First-principles data

amorphous In2O3, O atom (neighbours In at 2.11 Å (which has 5 O), In at 2.18 Å (5 O), In at 2.27 Å (6 O), In at 2.27 Å (6 O); 2.71 Å from the defect) at an O vacancy (charge 0; the missing O was bonded to 4 In; nearest metals In at 2.0 Å, In at 2.1 Å, In at 2.3 Å, In at 2.8 Å and In at 3.4 Å), broadening of 1 eV, energy axis shifted so the ZnO peak matches experiment by r2SCAN with a full core hole (remark: not checked against measurements; a learned potential made the glass; the structure isn't a minimum in HSE06; it may ionize in a larger cell) → O K-edge σ_abs at peak 1 of 3 1.25 Mb, oxygen K-edge photoabsorption cross section at peak 2 of 3 0.58 Mb, O K-edge XAS peak height (absolute cross section, 3rd of 3 peaks) 0.71 Mb
CH3 on Al/Ru-terminated RuAl(110) by RPBE//rev-vdW-DF2 (remark: the same calculation in rev-vdW-DF2 missed its lab check on binding energies) → ΔG_ads (harmonic approximation, 200 °C, 10 Pa) -0.37 eV, ΔG_ads (harmonic approximation, 300 °C, 10 Pa) -0.12 eV, ΔG_ads (harmonic approximation, 400 °C, 10 Pa) 0.12 eV
rutile GeO2 in P42/mnm, As on Ge's site next to Si on Ge's site, charge 0, spin 1/2, about C2v symmetry, nucleus: As with 6 O at 1.94 to 1.95 Å, part of the defect and with the most spin by r2SCAN on HSE06 geometries (remark: this charge is never the stable one) → quadrupole coupling constant e²qQ/h of ⁷⁵As -21.3 MHz, net spin within the atom's Voronoi cell 0.269 electrons
β-gallium oxide, Al–Li complex (Al_Ga–Li_Ga), charge -1, spin 1/2, on the Ga site with 4 O at a mean 1.84 Å and the Ga site with 6 O at a mean 2.00 Å, about C1 symmetry, nucleus: Ga with 6 O at 1.93 to 2.09 Å, 2.01 Å from the atom with the most spin by r2SCAN on HSE06 geometries (remark: the isotropic part lacks core polarization; in a test radical the isotropic part was over 25% off the all-electron value) → A_iso(⁶⁹Ga) -68.2 MHz, ⁶⁹Ga anisotropic hyperfine parameter b (A∥ = a + 2b) -1.11 MHz